First-principles data

diamond cubic Si (space group Fd-3m, #227), Ge on a lattice site neighboring interstitial H, charge -1, atom: Ge with 4 Si at 2.41 to 2.58 Å, part of the defect by r2SCAN ΔSCF (remark: such values missed their lab check; one k-point can split like atoms by about 0.3 eV) => Ge 2p core-level shift with respect to Ge_Si in the 0 charge state -0.74 eV, initial-state contribution to the Ge 2p core-level shift relative to substitutional Ge on the Si site in charge state 0 -0.67 eV, final-state relaxation contribution to the Ge 2p BE shift (reference: Ge on the Si sublattice at charge 0) -0.07 eV
Ru (space group P63/mmc), in tension along [10-11], other stresses relaxed by r2SCAN meta-GGA => minimum acoustic wave modulus ρv_min² (8.8% strain in tension) 39.9 GPa
beta-Ga2O3, Ga vacancy, on the Ga site with 4 O neighbours at a mean 1.84 Å, net spin 1 μB at charge -2 and 0 μB at charge -3, in a metastable form at charge -2 by HISS (remark: one charge is never the lowest (negative U); such values missed their lab check) => reorganisation energy λ for q = -2, starting at the q = -3 equilibrium geometry 1.37 eV, Huang–Rhys factor in charge state -2, starting from the geometry of charge state -3 40, effective phonon energy ħΩ in charge state -2, along the -2/-3 configuration coordinate 30 meV, reorganisation energy λ for q = -3, starting at the q = -2 equilibrium geometry 1.59 eV, Huang–Rhys factor in charge state -3, starting from the geometry of charge state -2 40, effective phonon energy ħΩ in charge state -3, along the -2/-3 configuration coordinate 36 meV
an isolated pair of neutral N and Xe atoms, lowest electronic state found, relative to the separate atoms by scalar-relativistic PBE0 (remark: not checked against measurements) => pair potential V(r) at r = 0.2 Å 7022.5 eV, pair potential V(r) at r = 0.25 Å 4338.3 eV, pair potential V(r) at r = 0.3 Å 2860.5 eV, pair potential V(r) at r = 0.35 Å 1995.4 eV, pair potential V(r) at r = 0.4 Å 1444.1 eV, pair potential V(r) at r = 0.45 Å 1061.7 eV
Nb (space group Im-3m, #229), slip by 1/2[1-11] on the (110) plane by LDA on r2SCAN geometries (remark: not checked against measurements) => γ_us (normal relaxation only) 720 mJ/m²
the reaction CH3CNH* → CH2CNH* + H* on Rh(111) by optB88-vdW//rev-vdW-DF2 (remark: not checked against measurements) => reaction energy at infinite separation of the adsorbed species 0.22 eV
gas-phase dissociation Ge(OMe)2 → Ge(OMe) + OCH3 by CCSD(T)//ωB97X-D3(BJ) (remark: not checked against measurements) => bond cleavage energy at 0 K 4.04 eV
monoclinic HfO2 (space group P21/c), Sr on Hf's site next to interstitial H, net spin 1 μB at charge -2 and 0 μB at charge -3 by DD-r2SCAN (remark: one charge is never the lowest (negative U); the pair isn't bound at some charges) => ε(3-/2-) − E_v 3.31 eV, E_c − ε(3-/2-) 3.27 eV
antimony cluster (n = 3) on a monolayer WS2 support, lowest flat-lying form by r2SCAN+rVV10 => shortest intracluster Sb–Sb distance 2.71 angstrom, distance to the nearest surface S atom 3.57 angstrom, net atomic charge summed over the cluster, Bader method 0.14 e, Σm_Hirshfeld over the cluster atoms (spin only) 0.8 μB, cluster–support adhesion energy, E_adh (gas-phase cluster fixed in the adsorbed geometry as reference, positive for binding) 0.59 eV
gas-phase reaction Ir(MeCp)(cod) → Ir(cyclo[CH2CH2CHCHCH2CHCHCH])(MeCp) + H, cod: 1,5-cyclooctadiene by r2SCAN-D4//PBE0-D3(BJ) (remark: not checked against measurements) => reaction enthalpy Δ_rH at T = 298 K 359.4 kJ mol⁻¹
Ti on W's site beside O on Se's site in free-standing monolayer 2H-WSe2 by r2SCAN+rVV10 (remark: a lower bound, as the guest's own compounds aren't counted; not checked against measurements) => E_form (neutral, W-rich, Ti ref. hcp Ti, O ref. O2 gas) -3.80 eV, E_form (neutral, Se-rich, Ti ref. hcp Ti, O ref. O2 gas) -4.61 eV
wet-etch step in which aqueous F⁻ together with NH4⁺ breaks the Si-O bond of SiF3-OSi(OH)3 (cluster model for SiO2), 3 further explicit waters, etchant at 1 mol/L, its parts already together, associative path by LC-ωPBE-D3(BJ)/SMD//B3LYP-D4 (remark: this method missed its lab check) => G(INT4, adduct) − G(separated reactants) at 25 °C -4.8 kJ mol⁻¹, G_rel of the 5th TS (Si-O bond scission, T = 25 °C, referenced to separated reactants) -1.3 kJ mol⁻¹, Gibbs free energy change from the separated reactants to the product complex at 25 °C -26.4 kJ mol⁻¹
gas-phase reaction e + W(CO)3(N2) → N2⁺ + W(CO)3 + 2e by ωB97M-V//ωB97X-D3(BJ) (remark: not checked against measurements) => thermochemical onset at 0 K 16.91 eV
R-stacked bilayer of trigonal prismatic MoSe2 with the top-layer anions directly above the bottom-layer metal atoms, at -2% biaxial strain, sites lettered from the bottom, anions in capitals by rev-vdW-DF2 with spin-orbit coupling (remark: not checked against measurements) => energy spacing between the highest and second-highest valence bands at K 52 meV, change in average atomic-site electrostatic potential from the bottom layer to the top layer -43.6 mV
rhombohedral LaAlO3 (space group R-3c, #167), interstitial Ti, in the growth that favours it most, with chemical potentials relative to the elements of -0.29 eV for Ti by r2SCAN with HSE06 band edges (remark: a lower state may be missing; not checked against measurements) => ΔE_f(q = +3) with the Fermi energy at the VBM -3.51 eV, ΔE_f(q = +2) with the Fermi energy at the VBM -0.44 eV, ΔE_f(q = +1) with the Fermi energy at the VBM 3.20 eV, ΔE_f(q = 0) with the Fermi energy at the VBM 7.97 eV
amorphous indium gallium zinc oxide with an atomic ratio of In:Ga:Zn = 1:3:6, Zn atom (bonded to 4 O; 3.87 Å from the defect) at an O vacancy holding two H (charge 0; as two H on metals; the missing O was bonded to 1 Ga and 3 Zn; nearest metals Ga at 1.9 Å, Zn at 2.0 Å, Zn at 2.0 Å, Zn at 2.3 Å and Ga at 3.4 Å) by HSE06 on r2SCAN geometries (remark: such values missed their lab check; a learned potential made the glass) => ⁶⁷Zn quadrupolar coupling constant C_Q 19.9 MHz